Calculated properties

At the r2SCAN+rVV10 level, monoclinic ZrMo2O8 [C2/m, monoclinic] shows a root-mean-square displacement of oxygen atoms along a at 298 K of 0.131 Å, a square root of the b-axis mean-square displacement of O at 298 K of 0.118 Å and an rms vibrational amplitude of oxygen in the c direction at 298 K of 0.140 Å.

At the DFT (r2SCAN) level, stillwellite-type PrGeBO5 [P31, trigonal] shows an ordinary index of refraction n_o (E ⊥ c) of 1.836 and a n_c of 1.885.

According to r2SCAN with spin–orbit coupling, monoclinic Sr6Te3SeS2 [C2/m, monoclinic] has an intrinsic σ/τ at 900 K of 7.1e-05 ×10¹⁸ per Ω m s.

At the r2SCAN+U level, alpha-MnF4 (600 K) shows a median group speed of heat-carrying modes in the direction of best heat conduction of 2.0 km/s and a median lifetime of phonons carrying heat along the best-conducting direction of 4.5 ps.